Crystal, Space group, Case, Method, a-axis lattice thermal conductivity [W/(m K)], Lattice thermal conductivity along the b axis [W/(m K)], κ_L along c [W/(m K)]
Ca3MgMnO6, R-3c, at 300 K, r2SCAN+U, 6.1, 6.1, 9.5